First-principles data

| compound | symmetry | system | method | remark | result |
|---|---|---|---|---|---|
| ordered Mg0.25Zn0.75Te | #121 | electrons | HSE06 + spin-orbit coupling | - | Seebeck coefficient (1e+18 cm⁻³ doping, 900 K) -433 uV/K; Seebeck coefficient (1e+19 cm⁻³ doping, 900 K) -252 uV/K; Seebeck coefficient (1e+20 cm⁻³ doping, 900 K) -146 uV/K |
| AgNbS3 | Cmcm | electrons | r2SCAN + spin-orbit coupling | The undoped crystal's own electrons and holes change the coefficient by 10 μV/K or more up to 10²⁰ per cm³ at 300 K, up to 10²⁰ at 600 K and up to 10²⁰ at 900 K, and the second set's often at heavier doping and lower temperature too. Those values, of which some even have their sign reversed, hang on the overlap, and on giving electrons and holes the same relaxation time. r2SCAN can close a real gap. HSE06 gives these bands a gap of 0.29 eV | Seebeck coefficient (1e+18 cm⁻³ doping, 900 K) 24 uV/K; Seebeck coefficient (1e+19 cm⁻³ doping, 900 K) 18 uV/K; Seebeck coefficient (1e+20 cm⁻³ doping, 900 K) -44 uV/K; Seebeck coefficient (1e+21 cm⁻³ doping, 900 K) -85 uV/K |
| Se2 Tb1 Tl1 | #166 | holes | r2SCAN + spin-orbit coupling | - | Seebeck coefficient (1e+18 cm⁻³ doping, 900 K) 487 uV/K; Seebeck coefficient (1e+19 cm⁻³ doping, 900 K) 293 uV/K; Seebeck coefficient (1e+20 cm⁻³ doping, 900 K) 127 uV/K |
| Sr2Sn(Se4)(OH)6·6H2O | #2 | holes | HSE06 + spin-orbit coupling | - | Seebeck coefficient (1e+18 cm⁻³ doping, 900 K) 718 uV/K; Seebeck coefficient (1e+19 cm⁻³ doping, 900 K) 532 uV/K; Seebeck coefficient (1e+20 cm⁻³ doping, 900 K) 333 uV/K; Seebeck coefficient (1e+21 cm⁻³ doping, 900 K) 127 uV/K |
| AlSiS | R-3m | holes | r2SCAN + spin-orbit coupling | The undoped crystal's own electrons and holes change the coefficient by 10 μV/K or more up to 10¹⁸ per cm³ at 900 K, and the second set's often at heavier doping and lower temperature too. Those values hang on the gap, and on giving electrons and holes the same relaxation time. r2SCAN usually makes a gap too narrow. HSE06 gives these bands a gap of 1.47 eV | Seebeck coefficient (1e+18 cm⁻³ doping, 900 K) 590 uV/K; Seebeck coefficient (1e+19 cm⁻³ doping, 900 K) 422 uV/K; Seebeck coefficient (1e+20 cm⁻³ doping, 900 K) 224 uV/K; Seebeck coefficient (1e+21 cm⁻³ doping, 900 K) 54 uV/K |
| half-Heusler LiMgAs | - | electrons | r2SCAN + spin-orbit coupling | - | Seebeck coefficient (1e+18 cm⁻³ doping, 900 K) -586 uV/K; Seebeck coefficient (1e+19 cm⁻³ doping, 900 K) -389 uV/K; Seebeck coefficient (1e+20 cm⁻³ doping, 900 K) -200 uV/K; Seebeck coefficient (1e+21 cm⁻³ doping, 900 K) -65 uV/K |
| Ag2 Si1 Te4 Zn1 | #82 | holes | HSE06 + spin-orbit coupling | - | Seebeck coefficient (1e+18 cm⁻³ doping, 900 K) 613 uV/K; Seebeck coefficient (1e+19 cm⁻³ doping, 900 K) 417 uV/K; Seebeck coefficient (1e+20 cm⁻³ doping, 900 K) 235 uV/K; Seebeck coefficient (1e+21 cm⁻³ doping, 900 K) 96 uV/K |
| As1 Cu3 S3 Se1 | #8 | holes | HSE06 + spin-orbit coupling | - | Seebeck coefficient (1e+18 cm⁻³ doping, 900 K) 57 uV/K; Seebeck coefficient (1e+19 cm⁻³ doping, 900 K) 242 uV/K; Seebeck coefficient (1e+20 cm⁻³ doping, 900 K) 306 uV/K; Seebeck coefficient (1e+21 cm⁻³ doping, 900 K) 143 uV/K |
| Zn3Al2Te6 | R3 | electrons | r2SCAN + spin-orbit coupling | - | Seebeck coefficient (1e+18 cm⁻³ doping, 900 K) -754 uV/K; Seebeck coefficient (1e+19 cm⁻³ doping, 900 K) -556 uV/K; Seebeck coefficient (1e+20 cm⁻³ doping, 900 K) -358 uV/K; Seebeck coefficient (1e+21 cm⁻³ doping, 900 K) -164 uV/K |
| Ag1 As1 S3 Zn1 | #9 | electrons | r2SCAN + spin-orbit coupling | - | Seebeck coefficient (1e+18 cm⁻³ doping, 900 K) -746 uV/K; Seebeck coefficient (1e+19 cm⁻³ doping, 900 K) -548 uV/K; Seebeck coefficient (1e+20 cm⁻³ doping, 900 K) -352 uV/K; Seebeck coefficient (1e+21 cm⁻³ doping, 900 K) -168 uV/K |
| Ag1 Al1 Se4 Sn1 | #82 | holes | r2SCAN + spin-orbit coupling | - | Seebeck coefficient (1e+18 cm⁻³ doping, 900 K) 787 uV/K; Seebeck coefficient (1e+19 cm⁻³ doping, 900 K) 589 uV/K; Seebeck coefficient (1e+20 cm⁻³ doping, 900 K) 394 uV/K; Seebeck coefficient (1e+21 cm⁻³ doping, 900 K) 209 uV/K |
| alpha-RhBi2 | - | electrons | HSE06 + spin-orbit coupling | - | Seebeck coefficient (1e+18 cm⁻³ doping, 900 K) -2 uV/K; Seebeck coefficient (1e+19 cm⁻³ doping, 900 K) -4 uV/K; Seebeck coefficient (1e+20 cm⁻³ doping, 900 K) -25 uV/K; Seebeck coefficient (1e+21 cm⁻³ doping, 900 K) -93 uV/K |